Computed values

[GGA-PBE] cubic gallium arsenide, +2.25% [110]/[001] shear strain: strain energy = 1.914 meV per atom, shear stress τ = 1.136 GPa
[SCAN] HfZr5C3N3 (Cm), constrained to the HfTi5C3N3 lattice: near-Fermi-level density of states (DOS, window half-width ≈ 0.4 eV) = 0.193 states/eV per atom